Simulation summary

At the r2SCAN+rVV10 level, C10H14MnN4O8 (P-1, No. 2) shows a bulk modulus B of 20 GPa.

According to r2SCAN, Ti5Rh4In intermetallic (P4/mmm, No. 123) has a bulk modulus B of 159 GPa.

At the r2SCAN level, BaYCuS3 (Cmcm) shows a bulk modulus B of 58 GPa.

According to r2SCAN, TaCo4Ga3 intermetallic (I4/mmm, No. 139) has a bulk modulus B of 199 GPa.

At the r2SCAN level, RhPS (Pca21, No. 29) shows a bulk modulus B of 170 GPa.

At the r2SCAN+U+rVV10 level, MoC4O4F6 (P-1, No. 2) shows a bulk modulus B of 15 GPa.

At the r2SCAN level, NbVW6 intermetallic (P4/mmm, No. 123) shows a bulk modulus B of 286 GPa.

At the r2SCAN level, CaCeReH6 (calcium cerium rhenium hydride) (F-43m, No. 216) shows a bulk modulus B of 73 GPa.

At the r2SCAN level, YScRu4 intermetallic (F-43m, No. 216) shows a bulk modulus B of 181 GPa.

At the r2SCAN level, MgPd7Te2 (I4/mmm) shows a bulk modulus B of 127 GPa.

At the r2SCAN level, CaY4Mg5 intermetallic (P4/mmm, No. 123) shows a bulk modulus B of 40 GPa.

At the r2SCAN level, CaYIrPd (F-43m) shows a bulk modulus B of 98 GPa.

According to r2SCAN+U, UP2O7 (P1, No. 1) has a bulk modulus B of 43 GPa.

According to r2SCAN, ScZr3P4 (P2/c) has a bulk modulus B of 132 GPa.

According to r2SCAN, La8IrAl2 intermetallic (C2/m, No. 12) has a bulk modulus B of 43 GPa.

According to r2SCAN, LaVSe3 (Pnma) has a bulk modulus B of 76 GPa.

At the r2SCAN level, La2Pt2Ga intermetallic (Cmmm, No. 65) shows a bulk modulus B of 80 GPa.

At the r2SCAN level, Pd3Se (Cmcm) shows a bulk modulus B of 112 GPa.

At the r2SCAN level, La2Y3Au2 intermetallic (C2/m, No. 12) shows a bulk modulus B of 51 GPa.

As measured, ZnO (zincite, P63mc) has a bulk modulus of 143.5 GPa (single crystal, 298 K, adiabatic). At the r2SCAN level, zinc-blende ZnO shows a bulk modulus B of 150 GPa.

According to r2SCAN+rVV10, C8H3BrO4Zn (P21/c, No. 14) has a bulk modulus B of 15 GPa.

According to r2SCAN+U, InAlCrF6 (indium aluminum chromium fluoride) (C2, No. 5) has a bulk modulus B of 35 GPa.

According to r2SCAN, half-Heusler IrZrAs (F-43m, No. 216) has a bulk modulus B of 170 GPa.

At the r2SCAN level, Zr6MoZn intermetallic (I4/mmm, No. 139) shows a bulk modulus B of 107 GPa.